Simulation summary

EAM (force field) predicts that Au3Ag8 (C2/m) has a volume of 16.8 Å^3/atom.
r2SCAN+rVV10 predicts that TiAl3-type Pd3In (I4/mmm) has an electronic density of states near the Fermi level (within about 0.4 eV) of 0.483 states/eV per atom.